According to HSE03, the (010) surface of ScCoTiSi2 (C2/m) (7.7 Å film) has a DOS within ~0.2 eV of E_F of 0.637 states/eV per atom.
At the GGA-PBEsol level, a (0 0 1)-oriented surface of tetragonal BaIn4Ge2 (No. 136) (6.7 Å thick) shows a DOS within ~0.2 eV of E_F of 0.436 states/eV per atom.
At the r²SCAN level, substitutional Si (Si(W)) (12-fold site) in β-wolfram (substituted fraction x = 1/32) shows a lattice parameter along the a axis of 5.038 Å, a mean distance between the dopant and its 12 nearest neighbours of 2.786 Å and a relative variation of the volume per atom of -0.896 %.
At the AM05 level, a neutral Ga vacancy in CoGa2Al6 (P31m) (54-atom cell) shows a DOS within ~0.4 eV of E_F of 0.353 states/eV per atom.
According to GGA-PBEsol, tetragonal Ir4Pt2AlCo5 (No. 139) (remark: doubtful) has an incompressibility of 263 GPa.
According to r2SCAN+SOC, a neutral Ta antisite on the Hf site (Ta(Hf)) in hexagonal HfTaB4 (No. 191) (54 atoms per supercell, pure elements as reference) (remark: doubtful: it includes the strain energy of another functional's geometry) has a formation energy E_f of 1.3 eV.
According to r²SCAN, a Cu atom occupying a Ge lattice site (Cu(Ge)) (next to 1 Al, 3 Mg and 3 Y) in trigonal MgYAlGe2 (No. 156) (substituted fraction x = 1/12) has a lattice parameter along the a axis of 4.228 Å, a lattice parameter c of 6.988 Å, a mean distance between the dopant and its 7 nearest neighbours of 2.726 Å and a relative variation of the volume per atom of -0.526 %.
At the HSE06 level, a (1 1 0)-oriented surface of tetragonal Pt3PdNi4 (No. 99) (7.6 Å thick) (remark: doubtful: it includes the strain energy of another functional's geometry) shows a surface energy σ of 1.6 J/m2.
At the HSE06 level, a neutral C interstitial in Pd3AgZn (C2/m) (30-atom cell) shows a DOS within ~0.4 eV of E_F of 0.259 states/eV per atom.
At the GGA-PBEsol level, a neutral Cu vacancy (V(Cu)) (site 1 of 3) in rhombohedral YZr2Cu9 (No. 166) (36 atoms per supercell, pure elements as reference) shows a formation energy E_f of 2.0 eV.
According to HSE06, a neutral Cd vacancy (V(Cd)) (site 2 of 2) in tetragonal ordered Mg0.25Cd0.75Te (No. 121) (supercell of 32 atoms) has a computed widest band gap in the vicinity of the Fermi level of 1.876 eV and a computed energy separation between the highest filled and lowest empty states of 0.000 eV.
At the TM level, a (1 0 1)-oriented surface of tetragonal MgZrN2 (No. 141) (8.0 Å thick) (remark: doubtful: it includes the strain energy of another functional's geometry) shows a surface energy σ of 1.8 J/m2.